DFT results

- CrHf4N3 (Pbcm): r2SCAN volume 14 A^3/atom